Simulation summary

[PBEsol + Boltzmann transport with a constant mean free path] MgNi3B2 in No. 181, r2SCAN structure (remark: not checked against measurements): relative resistivity change in a transverse magnetic field (orbital effect, averaged over three axes, B times mean free path of 100 T nm) = 2.8 %, relative resistivity change in a transverse magnetic field (orbital effect, averaged over three axes, B times mean free path of 1000 T nm) = 78 %, orbital LMR at B × MFP = 100 T nm (mean of three axes) = 1.1 %, orbital LMR at B × MFP = 1000 T nm (mean of three axes) = 22 %